| Compound | System | Method | Remark | Integrated IR absorption intensity per cell, polarised along the surface normal [km/mol] |
|---|---|---|---|---|
| H-terminated Si(110) (apart from the reaction site) | band of the twist of SiH2 bonded to Cl and Si (one mode per cell) at the reacting site after the step SiH2Cl2(g) → SiH2Cl* + Cl* (at two bonded surface atoms (bare Si and bare Si)), 1.3 nm² cell | r²SCAN+rVV10 | not checked against measurements; this method's intensities are noisy on Si and Ge, and weak ones by twofold or more; the product may have lower forms | 1.4 |